BaNiRhSb$_{2}$ (I$\bar{4}$m2) was studied in DFT (r2SCAN), where its Ni NQCC (absolute value) equals 1.53 MHz, its max. NQR freq. (Ni) equals 0.763 MHz, its principal component of the electric field gradient at the rhodium site equals 2.33 ×10²¹ V/m², its η$_{Q}$(Rh) equals 0.00, its principal component of the electric field gradient at the antimony site equals 16.0 ×10²¹ V/m² and its η$_{Q}$(Sb) equals 0.14. ScTaB$_{4}$ (P6/mmm) was studied in DFT (r2SCAN), where its volume-normalised absorption cross-section of a small spherical particle in water over 400–700 nm equals 14 μm²/μm³ and its volume-normalised absorption cross-section of a small spherical particle in water over 700–1350 nm equals 4.6 μm²/μm³.